PBEsol predicts that NbFeCoGa (F-43m, No. 216) has a magnetic moment of 0.25 μB/atom.
TM gives a Cl atom occupying a S lattice site (next to 1 Re and 2 W) in a sheet of TaWReS6 (1 in 30) (remark: doubtful) an ionization potential of 4.99 eV.
PBEsol gives a neutral Co-on-B antisite defect in TlCoB2O6 (R-3, No. 148) (30-atom cell, from the pure elements) a formation energy of 3.59 eV.
r2SCAN gives a neutral La monovacancy (12-fold site) in La3Pt4Ge4 (Immm, No. 71) (33-atom cell) a density of states within about 0.4 eV of the Fermi level of 0.619 states/eV per atom.
DD-RSH-CAM gives W substituting for V in CaV2O5 (Pmmn) (1 in 8) (remark: doubtful: the run may have ended in a false, metastable or unconverged electronic or spin state) a calculated widest gap near the Fermi level of 1.688 eV, a calculated gap between filled and empty levels of 0.000 eV, a net spin moment of the cell of 0.000 μB and a largest spin moment on one atom of 1.110 μB.
PBEsol gives a Sn atom occupying a Bi lattice site (site 2 of 2) in barium bismuth oxide (R3, No. 146) (1 in 8) a substitution energy of -1.53 eV.
LDA gives the TiMo3(010) surface (P21/m, No. 11) (4.4 Å film) (remark: doubtful: it includes the strain energy of another functional's geometry) a surface energy of 3.08 J/m2.
PBEsol+U predicts that the strontium metavanadate(001) surface (C2/c, No. 15) (8.4 Å film) has an electron affinity of 3.37 eV.
r²SCAN+rVV10 predicts that SiCo3Ge2 (P6/mmm, No. 191) has a calculated band gap of 0.00 eV.
HSE06 predicts that a Ca atom occupying a Ba lattice site in tetragonal barium tungsten oxide (1 in 4) has a calculated widest gap near the Fermi level of 6.223 eV and a calculated gap between filled and empty levels of 6.223 eV.
PBEsol gives WCu6Ni (P4/mmm, No. 123) a volume of 11.9 Å³/atom.
PBEsol predicts that the La3Ga2Ge4(010) surface (C2/m, No. 12) (8.5 Å film) has a work function of 3.75 eV.